DFT results

With PBEsol+DMFT, we obtain for Sc3Zr2TiCo6 (space group Cmmm) a long-time d-shell moment in the paramagnet (maximum over sites) of 0.397 μ_B, a largest equal-time local magnetic moment of any d shell of 1.608 μ_B and a mass enhancement m*/m of 1.673.
With PBEsol+DMFT, we obtain for ScTiP2 (space group I41/amd) (constrained to the ScHfP2 lattice) a long-time d-shell moment in the paramagnet (maximum over sites) of 0.214 μ_B, a largest equal-time local magnetic moment of any d shell of 1.588 μ_B and a mass enhancement m*/m of 1.201.
With PBEsol+DMFT, we obtain for Mg3Ti4Al (space group P4/mmm) (constrained to the Mg3Sc4Al lattice) a long-time d-shell moment in the paramagnet (maximum over sites) of 1.102 μ_B, a largest equal-time local magnetic moment of any d shell of 2.082 μ_B and a mass enhancement m*/m of 1.773.
Calculations on iron monosulfide (space group P63/mmc) with PBEsol+DMFT yield a long-time d-shell moment in the paramagnet (maximum over sites) of 0.694 μ_B, a largest equal-time local magnetic moment of any d shell of 1.826 μ_B and a mass enhancement m*/m of 1.830.
Calculations on RhAl2In (space group I-4m2) with PBEsol+DMFT yield a long-time d-shell moment in the paramagnet (maximum over sites) of 0.075 μ_B, a largest equal-time local magnetic moment of any d shell of 1.133 μ_B and a mass enhancement m*/m of 1.057.
With PBEsol+DMFT, we obtain for TiAlTa2C4 (space group P2/m) a long-time d-shell moment in the paramagnet (maximum over sites) of 0.000 μ_B, a largest equal-time local magnetic moment of any d shell of 1.488 μ_B and a mass enhancement m*/m of 1.022.
Calculations on FeScF6 (space group R-3) (constrained to the FeAuF6 lattice) with PBEsol+DMFT yield a long-time d-shell moment in the paramagnet (maximum over sites) of 4.808 μ_B and a largest equal-time local magnetic moment of any d shell of 4.825 μ_B.
With PBEsol+DMFT, we obtain for nickel disulphide (space group P-3m1) a long-time d-shell moment in the paramagnet (maximum over sites) of 0.056 μ_B, a largest equal-time local magnetic moment of any d shell of 1.035 μ_B and a mass enhancement m*/m of 1.104.
With PBEsol+DMFT, we obtain for L12-ordered Fe3Pt ((111)-plane biaxial strain: +3%, cell clamped out of plane) a long-time d-shell moment in the paramagnet (maximum over sites) of 2.539 μ_B and a largest equal-time local magnetic moment of any d shell of 2.788 μ_B.
Calculations on zirconium nickel stannide (space group P63mc) with PBEsol+DMFT yield a long-time d-shell moment in the paramagnet (maximum over sites) of 0.027 μ_B, a largest equal-time local magnetic moment of any d shell of 1.004 μ_B and a mass enhancement m*/m of 1.137.
Calculations on InPdF3 (space group Pm-3m) with PBEsol+DMFT yield a long-time d-shell moment in the paramagnet (maximum over sites) of 1.822 μ_B and a largest equal-time local magnetic moment of any d shell of 1.867 μ_B.
With PBEsol+DMFT, we obtain for TiS2Br2 (space group C2/m) a long-time d-shell moment in the paramagnet (maximum over sites) of 0.000 μ_B and a largest equal-time local magnetic moment of any d shell of 1.419 μ_B.
With PBEsol+DMFT, we obtain for NiAl4Ga (space group P4/mmm) a long-time d-shell moment in the paramagnet (maximum over sites) of 0.018 μ_B, a largest equal-time local magnetic moment of any d shell of 0.945 μ_B and a mass enhancement m*/m of 1.021.
Calculations on Li5CuO4 (space group C2/m) with PBEsol+DMFT yield a long-time d-shell moment in the paramagnet (maximum over sites) of 0.000 μ_B and a largest equal-time local magnetic moment of any d shell of 0.817 μ_B.
Calculations on CrFe2Pd2 (space group Fmmm) with PBEsol+DMFT yield a long-time d-shell moment in the paramagnet (maximum over sites) of 1.633 μ_B, a largest equal-time local magnetic moment of any d shell of 2.316 μ_B and a mass enhancement m*/m of 3.010.
With PBEsol+DMFT, we obtain for RbCrF6 (space group R-3) a long-time d-shell moment in the paramagnet (maximum over sites) of 0.999 μ_B and a largest equal-time local magnetic moment of any d shell of 1.664 μ_B.
With PBEsol+DMFT, we obtain for Ag2MnSbS4 (space group I-42m) a long-time d-shell moment in the paramagnet (maximum over sites) of 4.381 μ_B and a largest equal-time local magnetic moment of any d shell of 4.440 μ_B.
Calculations on CaFe2Al3 (space group P4/mmm) (+3.38% [110]/[001] shear strain) with PBEsol+DMFT yield a long-time d-shell moment in the paramagnet (maximum over sites) of 1.152 μ_B, a largest equal-time local magnetic moment of any d shell of 1.981 μ_B and a mass enhancement m*/m of 2.489.
Calculations on D019 MoRh3 (space group P63/mmc) with PBEsol+DMFT yield a long-time d-shell moment in the paramagnet (maximum over sites) of 0.092 μ_B, a largest equal-time local magnetic moment of any d shell of 1.796 μ_B and a mass enhancement m*/m of 1.170.
Calculations on ScZrNi2 (space group Cmmm) with PBEsol+DMFT yield a long-time d-shell moment in the paramagnet (maximum over sites) of 0.085 μ_B, a largest equal-time local magnetic moment of any d shell of 1.033 μ_B and a mass enhancement m*/m of 1.169.
With PBEsol+DMFT, we obtain for epsilon-titanium(II) oxide ((0001)-plane biaxial strain: +4.5%, cell clamped out of plane) a long-time d-shell moment in the paramagnet (maximum over sites) of 0.041 μ_B, a largest equal-time local magnetic moment of any d shell of 1.469 μ_B and a mass enhancement m*/m of 1.267.
Calculations on Mg2Ti2Zr (space group I4/mmm) with PBEsol+DMFT yield a long-time d-shell moment in the paramagnet (maximum over sites) of 0.285 μ_B, a largest equal-time local magnetic moment of any d shell of 1.748 μ_B and a mass enhancement m*/m of 1.228.
With PBEsol+DMFT, we obtain for Cd2MnI5Cl (space group Cm) (uniaxially strained by +3% along [100]) a long-time d-shell moment in the paramagnet (maximum over sites) of 4.872 μ_B and a largest equal-time local magnetic moment of any d shell of 4.884 μ_B.
With PBEsol+DMFT, we obtain for Hf2VSe4Te2 (space group P3m1) a long-time d-shell moment in the paramagnet (maximum over sites) of 1.484 μ_B, a largest equal-time local magnetic moment of any d shell of 2.251 μ_B and a mass enhancement m*/m of 2.544.